{"formula": "pristine Mo(110)", "case": "reaction Mo(PhEt)2 → Mo(PhEt)* + PhEt* (Mo(PhEt)2 = bis(ethylbenzene)molybdenum) at a full inhibitor layer of aniline (bound by aniline → C6H6N* + ½ H2; 2.6 per nm²), 1.54 nm² cell", "xc": "optB88-vdW//r²SCAN+rVV10", "remark": "not checked against measurements; a structure isn't fully relaxed; from a constrained structure, not a true saddle; its electronic state is in doubt; the inhibitors move aside, over an unknown barrier", "transition-state energy referenced to the reactants at infinite separation [eV]": 5.11, "transition-state destabilization by the inhibitor (positive if raised), inhibited minus uninhibited surface at their respective best sites [eV]": 8.04}
{"formula": "methylated amorphous SiO2 (a model of SiOCH), with 2.8 Si-CH3 and 1.4 OH per nm²", "case": "reaction O-[C3H9Si]* + SiH2(NEt2)2 → O-SiH2(NEt2)* + [C3H9Si]NEt2 (SiH2(NEt2)2 = bis(diethylamino)silane) at a full inhibitor layer of (dimethylamino)trimethylsilane (bound by SiMe3(NMe2) + H* → SiC3H9* + C2H7N; 0.7 per nm²), 1.45 nm² cell", "xc": "r²SCAN+rVV10", "remark": "not checked against measurements; an unconfirmed saddle; one patch of a glass that a learned potential made; the slab may have a lower form", "transition-state energy referenced to the reactants at infinite separation [eV]": 1.03, "activation energy from the adsorbed state [eV]": 1.80}
{"formula": "pristine Ru(0001)", "case": "reaction Ru(tmm)(CO)3 → C7H5O3Ru* + H* (by C-H scission; Ru(tmm)(CO)3 = tricarbonyl(trimethylenemethane)ruthenium) at a full inhibitor layer of methanesulfonic acid (bound by MeSO3H → CH3SO3* + ½ H2; 5.7 per nm²), 1.57 nm² cell", "xc": "r²SCAN+rVV10", "remark": "not checked against measurements; a higher saddle may lie on the way; an inhibitor lifts off the surface, over an unknown barrier; includes a rearrangement of the surface; the inhibitors move aside, over an unknown barrier", "transition-state energy referenced to the reactants at infinite separation [eV]": 2.49, "activation energy from the adsorbed state [eV]": 2.90, "transition-state destabilization by the inhibitor (positive if raised), inhibited minus uninhibited surface at their respective best sites [eV]": 6.12}
{"formula": "pristine W(110)", "case": "reaction HfCl4 → HfCl3* + Cl* at a full inhibitor layer of dichlorodimethylsilane (bound by SiMe2Cl2 → SiC2H6* + 2 Cl*; 2.0 per nm²), less one molecule per cell,, 1.48 nm² cell", "xc": "r²SCAN+rVV10", "remark": "not checked against measurements; from a constrained structure, not a true saddle; the inhibitors move aside, over an unknown barrier", "transition-state energy referenced to the reactants at infinite separation [eV]": -2.76, "activation energy from the adsorbed state [eV]": 0.17, "transition-state destabilization by the inhibitor (positive if raised), inhibited minus uninhibited surface at their respective best sites [eV]": 0.26}
{"formula": "amorphous Al2O3 with 7.2 OH per nm²", "case": "reaction [C2H5S]* + Mo(CO)6 → [C2H5S]Mo(CO)5* + CO at a full inhibitor layer of ethanethiol (bound by EtSH + OH* → C2H5S* + H2O; 4.5 per nm²), less one molecule per cell,, 1.11 nm² cell", "xc": "HSE06-D3(BJ)//r²SCAN+rVV10", "remark": "not checked against measurements; one patch of a glass that a learned potential made; the slab has a lower form", "transition-state energy referenced to the reactants at infinite separation [eV]": 0.57, "activation energy from the adsorbed state [eV]": 1.32, "adsorbed-product state energy with respect to the isolated reactants [eV]": -0.16, "reaction energy from the separated reactants to the separated products [eV]": 0.06}
{"formula": "amorphous Si₃N₄ with 4.3×10¹⁴ cm⁻² NH₂ and 4.3×10¹⁴ cm⁻² NH", "case": "reaction N-H* + MoCl5 → N-MoCl4* + HCl at a full inhibitor layer of acetic acid (bound by AcOH + NH2* → C2H3O2* + NH3; 4.3 per nm²), less one molecule per cell,, 1.16 nm² cell", "xc": "rev-vdW-DF2//r²SCAN+rVV10", "remark": "not checked against measurements; a higher saddle may lie on the way; from a constrained structure, not a true saddle; its edge-sharing tetrahedra may be unusually reactive; one patch of a glass that a learned potential made; the slab has a lower form", "transition-state energy referenced to the reactants at infinite separation [eV]": -0.65, "activation energy from the adsorbed state [eV]": 0.50, "transition-state destabilization by the inhibitor (positive if raised), inhibited minus uninhibited surface at their respective best sites [eV]": 0.19}
{"formula": "amorphous HfO₂ surface bearing 6.7 OH groups per nm²", "case": "reaction O-H* + HfCl4 → O-HfCl3* + HCl at a full inhibitor layer of butylamine (bound by BuNH2 + OH* → C4H10N* + H2O; 4.2 per nm²), 1.19 nm² cell", "xc": "r²SCAN+rVV10", "remark": "not checked against measurements; from a constrained structure, not a true saddle; one patch of a glass that a learned potential made; the top may be a constrained point on the way into the layer", "transition-state energy referenced to the reactants at infinite separation [eV]": -0.31, "transition-state destabilization by the inhibitor (positive if raised), inhibited minus uninhibited surface at their respective best sites [eV]": 1.33}
{"formula": "bare TiN(100)", "case": "reaction Mo(PhEt)2 → Mo(PhEt)* + PhEt* (Mo(PhEt)2 = bis(ethylbenzene)molybdenum) at a full inhibitor layer of bis(dimethylamino)dimethylsilane (bound by SiMe2(NMe2)2 → SiC4H12N* + C2H6N*; 1.1 per nm²), 1.78 nm² cell", "xc": "rev-vdW-DF2//r²SCAN+rVV10", "remark": "not checked against measurements; a structure isn't fully relaxed; from a constrained structure, not a true saddle", "transition-state energy referenced to the reactants at infinite separation [eV]": 4.03, "transition-state destabilization by the inhibitor (positive if raised), inhibited minus uninhibited surface at their respective best sites [eV]": 3.82}
{"formula": "Cu₂O(100) with 5.6 bridging OH/nm² (model of native copper oxide)", "case": "reaction O-H* + MoCl5 → O-MoCl4* + HCl, 1.43 nm² cell", "xc": "optB88-vdW//r²SCAN+rVV10", "remark": "r2SCAN+rVV10 missed its lab check on barriers; a lower path may exist", "transition-state energy referenced to the reactants at infinite separation [eV]": -1.73}
{"formula": "bare Si(100), with buckled dimers (p(2×2))", "case": "reaction GeCl4 → GeCl3* + Cl*, 1.18 nm² cell", "xc": "HSE06-D3(BJ)//r²SCAN+rVV10", "remark": "r2SCAN+rVV10 missed its lab check on barriers; a lower path may exist", "transition-state energy referenced to the reactants at infinite separation [eV]": -0.53}
{"formula": "pristine Cu(111)", "case": "reaction Zr(NMe2)4 → Zr(NMe2)3* + NMe2* (Zr(NMe2)4 = tetrakis(dimethylamido)zirconium) at a full inhibitor layer of acetic acid (bound by AcOH → C2H3O2* + ½ H2; 6.7 per nm²), 1.48 nm² cell", "xc": "optB88-vdW//r²SCAN+rVV10", "remark": "not checked against measurements; an unconfirmed saddle; the inhibitors move aside, over an unknown barrier", "transition-state energy referenced to the reactants at infinite separation [eV]": 0.55, "activation energy from the adsorbed state [eV]": 1.33, "transition-state destabilization by the inhibitor (positive if raised), inhibited minus uninhibited surface at their respective best sites [eV]": 1.63}